Computed values

Task: estimate the ωB97M-V//ωB97X-D3(BJ) result for the abstraction RhH(PF3)4(g) + H(g) → Rh(PF3)4(g) + H2(g) (remark: this method missed its lab check on activation energies).
Answer: activation enthalpy at 298 K relative to the separated reactants on the doublet surface 2.7 kJ/mol

Task: estimate the CCSD(T)//ωB97X-D3(BJ) result for the gas-phase insertion reaction of SiF2 with Pt(CH3)2(CO)2 giving Pt(SiF2CH3)(CH3)(CO)2 (remark: the same calculation in ωB97M-V missed its lab check on activation energies; its basis overbinds saddles with such heavy atoms, so the barrier is probably too low).
Answer: ΔH‡(298 K) relative to separated reactants on the singlet surface 3.8 kJ/mol

Q: What does PW6B95-D3(BJ)//ωB97X-D3(BJ) give for the gas-phase protolysis Al(N(CH3)2)3 + N2H4 → Al(N(CH3)2)2(NH2NH) + HN(CH3)2 (remark: the same calculation in ωB97M-V missed its lab check on activation energies; the saddle lies below the separated products; a lower saddle may exist)?
A: The ΔH‡(298 K) relative to separated reactants on the singlet surface is -20.4 kJ/mol.

Q: What does PBE0-D3(BJ)//ωB97X-D3(BJ) give for the gas-phase abstraction Ti(N(CH3)2)2Cl2 + O → Ti(CH3NCH2)(N(CH3)2)Cl2 + OH (remark: the same calculation in ωB97M-V missed its lab check on activation energies; the saddle lies below the separated products)?
A: The H(TS) − H(separated reactants) at 298 K on the triplet (S = 1) surface is -205.9 kJ/mol.

Task: estimate the CCSD(T)//ωB97X-D3(BJ) result for the gas-phase formation of GeH2(OCH3)2 and H2 from GeH3OCH3 and CH3OH by protonolysis (remark: the same calculation in ωB97M-V missed its lab check on activation energies; its basis overbinds saddles with such heavy atoms, so the barrier is probably too low).
Answer: ΔH‡(298 K) relative to separated reactants on the singlet surface 143.5 kJ/mol

Task: estimate the ωB97M-V//ωB97X-D3(BJ) result for the protonolysis reaction In(CH3)3 + CH3CH(CH3)OH → In(CH3CH(CH3)O)(CH3)2 + CH4 in the gas phase (remark: this method missed its lab check on activation energies).
Answer: ΔH‡(298 K) relative to separated reactants on the singlet surface 29.5 kJ/mol

Task: estimate the ωB97M-V//ωB97X-D3(BJ) result for the gas-phase insertion Si(CH3)3(N(CH3)2) + SiHCl → CH3N(CH3)Si(CH3)2SiHClCH3 (remark: this method missed its lab check on activation energies).
Answer: ΔH‡(298 K) relative to separated reactants on the singlet surface 50.9 kJ/mol

Task: estimate the PW6B95-D3(BJ)//ωB97X-D3(BJ) result for the gas-phase oxygen transfer Rh(hfac)(CO) + N2O → RhO(hfac)(CO) + N2 (hfac: hexafluoroacetylacetonate) (remark: the same calculation in ωB97M-V missed its lab check on activation energies; a far lower saddle may exist).
Answer: ΔH‡(298 K) relative to separated reactants on the singlet surface 61.3 kJ/mol

Task: estimate the ωB97M-V//ωB97X-D3(BJ) result for the gas-phase formation of Ti(NH2)3Br and HBr from Ti(NH2)2Br2 and NH3 by protonolysis (remark: this method missed its lab check on activation energies; the saddle lies below the separated products).
Answer: ΔH‡(298 K) relative to separated reactants on the singlet surface 50.4 kJ/mol

Task: estimate the r2SCAN-D4//ωB97X-D3(BJ) result for the gas-phase protolysis InCp + CH3C(O)OH → In(CH3C(O)O) + CpH (remark: the same calculation in ωB97M-V missed its lab check on activation energies).
Answer: ΔH‡(298 K) relative to separated reactants on the singlet surface 30.3 kJ/mol

Task: estimate the CCSD(T)//ωB97X-D3(BJ) result for the gas-phase insertion SiH(CH3)3 + GeH2 → CH3GeH2SiH(CH3)CH3 (remark: the same calculation in ωB97M-V missed its lab check on activation energies; its basis overbinds saddles with such heavy atoms, so the barrier is probably too low).
Answer: ΔH‡(298 K) relative to separated reactants on the singlet surface 63.2 kJ/mol

Q: What does ωB97M-V//ωB97X-D3(BJ) give for the gas-phase reaction of Sc(N(CH3)2)3 with CH3 to form Sc(CH3NCH2)(N(CH3)2)2 and CH4 (remark: this method missed its lab check on activation energies)?
A: The activation enthalpy at 298 K relative to the separated reactants on the doublet surface is 7.9 kJ/mol.

Q: What does PBE0-D3(BJ)//ωB97X-D3(BJ) give for the gas-phase ligand exchange ReF6 + SiH2Cl2 → ReHF5 + SiHCl2F (remark: not checked against measurements; strong spin-orbit coupling is left out)?
A: The activation enthalpy at 298 K relative to the separated reactants on the doublet surface is 74.4 kJ/mol.

Task: estimate the r2SCAN-D4//ωB97X-D3(BJ) result for the gas-phase silylation Ir(acac)(CO)2 + Si2Cl6 → Ir(SiCl3)(CO)2 + SiCl3OC(CH3)(CHC(CH3)(O)) (acac: acetylacetonate) (remark: not checked against measurements; part of the path wasn't followed, so the barrier may be higher).
Answer: ΔH‡(298 K) relative to separated reactants on the singlet surface 143.2 kJ/mol

Q: What does CCSD(T)//ωB97X-D3(BJ) give for the gas-phase protolysis SnCl4 + CH3SH → Sn(CH3S)Cl3 + HCl (remark: the same calculation in ωB97M-V missed its lab check on activation energies; its basis overbinds saddles with such heavy atoms, so the barrier is probably too low)?
A: The ΔH‡(298 K) relative to separated reactants on the singlet surface is 55.8 kJ/mol.

Q: What does PW6B95-D3(BJ)//ωB97X-D3(BJ) give for the gas-phase protolysis NbCp(CO)4 + CH3OH → Nb(CH3O)(CO)4 + CpH (remark: the same calculation in ωB97M-V missed its lab check on activation energies; the saddle lies below the separated products)?
A: The ΔH‡(298 K) relative to separated reactants on the singlet surface is 126.9 kJ/mol.

Q: What does PBE0-D3(BJ)//ωB97X-D3(BJ) give for the gas-phase oxidative addition of Si2H6 to CoH(PF3)3 to form CoH(SiH3)2(PF3)3 (remark: the same calculation in ωB97M-V missed its lab check on activation energies)?
A: The ΔH‡(298 K) relative to separated reactants on the singlet surface is -31.7 kJ/mol.

Task: estimate the CCSD(T)//ωB97X-D3(BJ) result for the gas-phase ligand exchange TiBr4 + GeH4 → TiHBr3 + GeH3Br (remark: not checked against measurements; its basis overbinds saddles with such heavy atoms, so the barrier is probably too low).
Answer: ΔH‡(298 K) relative to separated reactants on the singlet surface 137.7 kJ/mol

Task: estimate the PBE0-D3(BJ)//ωB97X-D3(BJ) result for the gas-phase oxidative addition Pt(acac)2 + CH3OH → PtH(CH3O)(acac)2 (acac: acetylacetonate) (remark: the same calculation in ωB97M-V missed its lab check on activation energies).
Answer: ΔH‡(298 K) relative to separated reactants on the singlet surface 189.3 kJ/mol

Q: What does PBE0-D3(BJ)//ωB97X-D3(BJ) give for the gas-phase reaction of (η5-C5H5)Rh(η2-C2H4)2 with PH3 to form Rh(C2H4)2(PH2) and C5H6 (remark: the same calculation in ωB97M-V missed its lab check on activation energies)?
A: The ΔH‡(298 K) relative to separated reactants on the singlet surface is 113.8 kJ/mol.

Task: estimate the PBE0-D3(BJ)//ωB97X-D3(BJ) result for the gas-phase oxidative addition Ru(cod)(CO)2 + SiH2Cl2 → Ru(SiH2Cl)(cod)Cl(CO)2 (cod: 1,5-cyclooctadiene) (remark: the same calculation in ωB97M-V missed its lab check on activation energies).
Answer: ΔH‡(298 K) relative to separated reactants on the singlet surface -12.2 kJ/mol

Q: What does ωB97M-V//ωB97X-D3(BJ) give for the gas-phase ligand exchange Nb(CH3)3Cl2 + SiH3N(CH3)2 → Nb(N(CH3)2)(CH3)3Cl + SiH3Cl (remark: not checked against measurements)?
A: The ΔH‡(298 K) relative to separated reactants on the singlet surface is 54.9 kJ/mol.

Q: What does PW6B95-D3(BJ)//ωB97X-D3(BJ) give for the gas-phase protolysis RhF5I + HI → RhF4I2 + HF (remark: the same calculation in ωB97M-V missed its lab check on activation energies; spin-contaminated; a ground state's spin is unsure; a far lower saddle may exist)?
A: The ΔH‡(298 K) from separated reactants on the quartet surface is -96.4 kJ/mol.

Task: estimate the PBE0-D3(BJ)//ωB97X-D3(BJ) result for the gas-phase protolysis Ni(CH2CHCH2)Cp + H2O2 → Ni(OOH)Cp + CH3CHCH2 (remark: the same calculation in ωB97M-V missed its lab check on activation energies; part of the path wasn't followed, so the barrier may be higher).
Answer: ΔH‡(298 K) relative to separated reactants on the singlet surface 51.7 kJ/mol

Q: What does PBE0-D3(BJ)//ωB97X-D3(BJ) give for the gas-phase formation of SiI2(OCH3)2 and CH3OH from SiI(OCH3)3 and HI by protonolysis (remark: the same calculation in ωB97M-V missed its lab check on activation energies)?
A: The ΔH‡(298 K) relative to separated reactants on the singlet surface is 69.2 kJ/mol.

Task: estimate the PW6B95-D3(BJ)//ωB97X-D3(BJ) result for the homogeneous gas reaction in which SnCl4 and GeH4 swap ligands to yield SnHCl3 and GeH3Cl (remark: not checked against measurements).
Answer: ΔH‡(298 K) relative to separated reactants on the singlet surface 135.5 kJ/mol

Task: estimate the PW6B95-D3(BJ)//ωB97X-D3(BJ) result for the gas-phase ligand exchange SiBr2(CH3)2 + Al(CH3)3 → SiBr(CH3)3 + Al(CH3)2Br (remark: not checked against measurements).
Answer: ΔH‡(298 K) relative to separated reactants on the singlet surface 74.9 kJ/mol

Q: What does r2SCAN-D4//ωB97X-D3(BJ) give for the gas-phase ligand exchange SiH2(OCH3)2 + BH3 → SiH3OCH3 + BH2OCH3 (remark: not checked against measurements)?
A: The ΔH‡(298 K) relative to separated reactants on the singlet surface is -26.1 kJ/mol.

Q: What does PW6B95-D3(BJ)//ωB97X-D3(BJ) give for the abstraction Nb(CH3)3Cl2(g) + NH2(g) → Nb(CH2)(CH3)2Cl2(g) + NH3(g) (remark: the same calculation in ωB97M-V missed its lab check on activation energies)?
A: The activation enthalpy at 298 K relative to the separated reactants on the doublet surface is 13.7 kJ/mol.

Task: estimate the r2SCAN-D4//ωB97X-D3(BJ) result for the gas-phase silylation Cu(dmap)2 + Si2H6 → Cu(SiH3)(dmap) + SiH3OCH(CH2N(CH3)2)(CH3) (dmap: 1-dimethylamino-2-propoxide) (remark: not checked against measurements).
Answer: activation enthalpy at 298 K relative to the separated reactants on the doublet surface 24.5 kJ/mol

Task: estimate the ωB97M-V//ωB97X-D3(BJ) (ωB97X-V for some structures) result for the gas-phase formation of W(NH2)2F4 and HF from W(NH2)F5 and NH3 by protonolysis (remark: this method missed its lab check on activation energies).
Answer: ΔH‡(298 K) relative to separated reactants on the singlet surface 60.1 kJ/mol

Q: What does PW6B95-D3(BJ)//ωB97X-D3(BJ) give for the gas-phase protolysis TaH2Cp2(OH) + H2O → TaHCp2(OH)2 + H2 (remark: the same calculation in ωB97M-V missed its lab check on activation energies; part of the path wasn't followed, so the barrier may be higher)?
A: The ΔH‡(298 K) relative to separated reactants on the singlet surface is 98.5 kJ/mol.